HSE06 on r2SCAN geometries predicts that an O atom (bonded to 2 Ga and 1 Zn; 3.06 Å from the defect) at an O vacancy (charge +2; the missing O was bonded to 1 Ga and 2 Zn; nearest metals Zn at 1.8 Å, Ga at 2.4 Å, Zn at 2.5 Å, Zn at 2.7 Å and Ga at 2.8 Å) in amorphous multicomponent oxide with In, Ga and Zn cations in a mole ratio of 1:3:6 (remark: such values missed their lab check; a learned potential made the glass; includes a lasting rearrangement of the glass) has an oxygen-17 quadrupolar coupling C_Q of 4.56 MHz.
LAK on r2SCAN geometries gives an O atom (bonded to 4 In; 3.60 Å from the defect) at an O vacancy (charge +2; the missing O was bonded to 2 In and 1 Zn; nearest metals Zn at 2.3 Å, In at 2.5 Å, In at 2.9 Å, Zn at 3.2 Å and In at 3.2 Å) in a-InZnO (In:Zn = 5:1) (remark: such values missed their lab check; a learned potential made the glass) an oxygen-17 quadrupolar coupling C_Q of 3.18 MHz.
HSE06 on r2SCAN geometries gives an O atom (bonded to 2 In and 1 Ga at 1.91 to 2.16 Å) in amorphous In-Ga oxide (In:Ga = 1:2) (defect-free, quenched sample 5) (remark: such values missed their lab check; a learned potential made the glass) an oxygen-17 quadrupolar coupling C_Q of 6.16 MHz.
DFT-r2SCAN gives an O atom (bonded to 3 In; 2.81 Å from the defect) at interstitial H (charge +1; as a hydroxyl; nearest metals Ga at 2.5 Å, In at 2.7 Å, In at 2.7 Å, Ga at 2.8 Å and In at 3.1 Å) in a-InGaO (In:Ga = 1:1) (remark: such values missed their lab check; a learned potential made the glass) an oxygen-17 quadrupolar coupling C_Q of 5.38 MHz and an asymmetry parameter η of the electric field gradient tensor of 0.35.
LAK on r2SCAN geometries gives an O atom (bonded to 3 Ga; to 1 In and 3 Ga without the defect; 3.48 Å from the defect) at an O vacancy holding one H (charge +1; as H on metal; the missing O was bonded to 1 In, 2 Ga and 1 Zn; nearest metals Ga at 2.0 Å, Zn at 2.1 Å, In at 2.3 Å, Ga at 2.4 Å and Ga at 3.4 Å) in amorphous multicomponent oxide with In, Ga and Zn cations in a mole ratio of 2:3:1 (remark: such values missed their lab check; a learned potential made the glass; includes a lasting rearrangement of the glass) an oxygen-17 quadrupolar coupling C_Q of 3.70 MHz.
LAK on r2SCAN geometries predicts that an O atom (bonded to 3 In and 1 Zn; 3.22 Å from the defect) at interstitial H (charge +1; as a hydroxyl; nearest metals Zn at 2.4 Å, In at 2.5 Å, In at 2.6 Å, In at 2.7 Å and In at 3.0 Å) in amorphous multicomponent oxide with In, Ga and Zn cations in a mole ratio of 5:1:6 (remark: such values missed their lab check; a learned potential made the glass; the structure isn't a minimum in HSE06; the sign means little, as η is near 1) has an oxygen-17 quadrupolar coupling C_Q of -1.93 MHz.
LAK on r2SCAN geometries gives an O atom (bonded to 3 In; 2.76 Å from the defect) at interstitial H (charge -1; as a hydroxyl; nearest metals Ga at 2.5 Å, In at 2.7 Å, In at 2.8 Å, In at 3.0 Å and In at 3.1 Å) in a-InGaO (In:Ga = 2:1) (remark: such values missed their lab check; a learned potential made the glass; it may ionize in a larger cell; metals trap two of the electrons, and in HSE06 such forms are almost never as stable as charge +1; includes a lasting rearrangement of the glass) an oxygen-17 quadrupolar coupling C_Q of 6.17 MHz.
LAK on r2SCAN geometries predicts that an O atom (bonded to 2 Ga and 2 Zn; to 2 Ga and 1 Zn without the defect; 3.79 Å from the defect) at an O vacancy (charge +2; the missing O was bonded to 2 Ga and 1 Zn; nearest metals Zn at 2.8 Å, Ga at 2.9 Å, Ga at 3.0 Å, Zn at 3.0 Å and Ga at 3.3 Å) in a-GaZnO (Ga:Zn = 1:2) (remark: such values missed their lab check; a learned potential made the glass; includes a lasting rearrangement of the glass) has an oxygen-17 quadrupolar coupling C_Q of 3.09 MHz.